Calculated properties

We ran HSE06 hybrid DFT on Al2GaB6 (R-3m) and found that its density of states within about 0.4 eV of the Fermi level is 0.112 states/eV per atom, its shear modulus (Hill average) is 106.6 GPa, its Young's modulus (Hill average) is 267.6 GPa, its highest zone-centre vibration of the computed cell is 976.4 cm⁻¹, its energy of mixing from AlB2 and GaB2 in the P6/mmm structure is 14.65 meV/atom and its Poisson's ratio (Hill average) is 0.255. We ran HSE06 hybrid DFT on Sr3Ca3Pt3AgAu2 (C2) and found that its density of states within about 0.4 eV of the Fermi level is 0.327 states/eV per atom and its energy of mixing from SrCaPtAu and SrCaPtAg in the Amm2 structure is -0.978 meV/atom. We ran DFT (PBEsol) on Ti2CoAl8 (P4/mmm) and found that its density of states within about 0.4 eV of the Fermi level is 0.472 states/eV per atom, its shear modulus (Hill average) is 77.34 GPa, its Young's modulus (Hill average) is 190.1 GPa, its elastic constant C11 is 223.7 GPa, its elastic constant C12 is 56.00 GPa and its elastic constant C13 is 67.84 GPa. We ran r2SCAN meta-GGA on Zr6Cr3CuIr2 (Cmmm) and found that its density of states within about 0.4 eV of the Fermi level is 0.693 states/eV per atom, its spin polarisation near the Fermi level is -40.18 % and its largest spin moment on one atom is 2.454 μB.